Computed values

## monoclinic ZrO2, complex of C incorporated on the O sublattice and C incorporated on the O sublattice, minimum-energy configuration at every charge state
r²SCAN results
remark: not checked against measurements
lowest principal value of the elastic dipole tensor for q = +2, E_F = E_VBM (positive = expansive): 1.4 eV
intermediate principal value of the elastic dipole tensor (positive = expansive) for charge state +2, Fermi level at the VBM: 2.2 eV
P_1 in the +2 charge state for E_F = E_v (elastic dipole principal values ordered P_1 ≥ P_2 ≥ P_3, positive for dilatation of the crystal): 9.2 eV

## wurtzite Al0.67Sc0.33N with 8.33% B on the cation sublattice, (0001) monodomain film, in-plane biaxial strain +3%, a single quasi-random Al28Sc16B4N48 configuration
r²SCAN results
remark: not checked against measurements
elastic modulus C11: 276 GPa
elastic modulus C12: 125 GPa
elastic modulus C13: 119 GPa
elastic modulus C33: 147 GPa
elastic modulus C44: 118 GPa

## Rh (Fm-3m), in tension along [100], other stresses relaxed
r²SCAN results
remark: run without spin, though a magnetic state lies lower at the highest stress; past the first instability in r2SCAN
transverse strain ε_[010] under an applied tensile strain of 12.5%: -3.0 %
transverse strain ε_[010] under an applied tensile strain of 15%: -3.6 %
transverse strain ε_[010] under an applied tensile strain of 17.5%: -4.2 %
transverse strain ε_[010] under an applied tensile strain of 20%: -4.7 %
transverse strain ε_[010] under an applied tensile strain of 22.5%: -5.1 %
transverse strain ε_[010] under an applied tensile strain of 25%: -5.5 %

## gas-phase reaction Ta(NtBu)(NMe2)3 + SiH4 → Ta(NtBu)H(NMe2)2 + SiH3(NMe2)
PBE0-D3(BJ) results
remark: not checked against measurements
heat of reaction at 298 K (ΔH, negative if exothermic): 49.7 kJ/mol
ΔS_rxn at 298 K and 1 bar: 53 J/(mol K)

## AlCl(NH2)⁺ + Cl + 2e⁻ channel in electron ionization of gaseous AlCl2(NH2)
ωB97M-V//ωB97X-D3(BJ) results
remark: not checked against measurements
thermochemical threshold at 0 K: 12.34 eV

## perovskite-structured LaLuO3, pseudomorphic (001) layer, equibiaxial strain -2%, crystal symmetry P21/m, pseudocubic axis convention a ≤ b
PBEsol on r2SCAN+rVV10 geometries results
remark: not checked against measurements
site-averaged aa component of the O Born effective charge tensor: -2.73 e
bb component of the Born effective charge tensor averaged over O sites: -2.54 e
average Born effective charge of O along the c axis: -2.72 e

## gaseous SrF⁻, singlet, anion of: strontium monofluoride
ωB97X-D3(BJ) results
E_ZPE: 0.026 eV
harmonic vibrational wavenumber: 417 1/cm

## 3C-SiC, Pt interstitial defect
r2SCAN with HSE06 band edges results
remark: a lower state may be missing; such peaks were too low in GaN
emission peak energy for radiative electron capture in charge state +2: 0.76 eV

## OCHNCH(O)CO on Cu(111)
rev-vdW-DF2 results
remark: some starts fell apart, so it may be short-lived
d_max(C-N) within the adsorbate: 1.43 Å

## the gas-phase reaction SnMe3(NEt2) → SnHMe3 + EtN=CHMe
r2SCAN-D4//PBE0-D3(BJ) results
remark: not checked against measurements
enthalpy of activation at 298 K (one step): 221.0 kJ/mol

## zincblende InP (F-43m), C incorporated on the In sublattice, uncharged, unpaired electrons: 1, C shifted off its ideal site, 1E20 defects per cm³
PBEsol (partly with r2SCAN force constants) + T-matrix and Boltzmann transport results
remark: the same calculation in r2SCAN missed its lab check; leaves out scattering by the defect's spin or reorientation
average phonon-defect relaxation rate 1/τ at 0.5 THz, force-constant change only: 0.068 ns⁻¹
average phonon-defect relaxation rate 1/τ at 1 THz, force-constant change only: 2.3 ns⁻¹
average phonon-defect relaxation rate 1/τ at 1.5 THz, force-constant change only: 34 ns⁻¹
average phonon-defect relaxation rate 1/τ at 2 THz, force-constant change only: 74 ns⁻¹
average phonon-defect relaxation rate 1/τ at 3 THz, force-constant change only: 180 ns⁻¹

## α-cristobalite SiO2(101) with 4.9 Q³ silanols/nm², Br atom (bonded to Al; accepting an H bond from O; one of 2 alike) of intact adsorbed AlBr3, 0.61 nm⁻² coverage
HSE06 ΔSCF on r2SCAN+rVV10 geometries results
remark: not checked against measurements
Br 3d5/2 core-level shift (CLS) from the line of Br bound to Al in gas-phase AlBr3: -1.25 eV

## H2 adsorption complex on clean W(110), molecularly adsorbed at 0.88 per nm²
r2SCAN+rVV10 results
remark: partly dissociated, with a bond stretched by over 18%; at best metastable, as a reacted form is lower in r2SCAN+rVV10
surface deformation energy: 0.05 eV
ΔE_def of the adsorbate: 0.32 eV
interaction energy between the deformed adsorbate and the deformed surface: -0.94 eV
E_ads,nl (nonlocal dispersion part of the adsorption energy): -0.07 eV
zero-point energy change upon adsorption (ΔZPE): 0.08 eV
largest harmonic wavenumber of the adsorbed species: 2310 1/cm

## La2Al2I (P63/mmc), r2SCAN structure
PBEsol + Boltzmann transport with a constant mean free path results
remark: the same calculation in r2SCAN missed its lab check; without dispersion, so weakly bound layers or chains may lie too far apart; the mean Hall coefficient's sign depends on the scattering that is assumed; so anisotropic that a polycrystal's value can lie far from the mean
ordinary Hall effect (OHE) coefficient in a weak a-axis magnetic field at 295 K (negative for electrons): 1.85 ×10⁻¹⁰ m³/C
initial slope dρ_H/dB of the ordinary Hall resistivity at 295 K for B ∥ c (negative if electron-like): -3.10 ×10⁻¹⁰ m³/C
295 K ordinary Hall coeff. (low field, avg. over directions, − for electrons, + for holes): 0.204 ×10⁻¹⁰ m³/C

## Gd,F-codoped t-ZrO2 (P42/nmc) with 12.5% Gd on the cation sublattice and 6.25% F on the anion sublattice, fully relaxed, single Zr28Gd4O60F4 SQS
HSE results
remark: not checked against measurements; the tetragonal cell is distorted, and is tetragonal only on average
min(a_pc, b_pc, c_pc): 5.138 Å
middle pseudocubic lattice parameter: 5.138 Å
longest pseudocubic lattice constant: 5.242 Å

## amorphous indium zinc oxide with an atomic In:Zn ratio of 5:1, In atom (bonded to 6 O at 2.13 to 2.32 Å) (the lower in coupling of 2 such), defect-free, melt-quenched sample 1
LAK on r2SCAN geometries results
remark: such values missed their lab check, which had only other elements; a learned potential made the glass
¹¹⁵In nuclear quadrupole coupling constant (C_Q): -163 MHz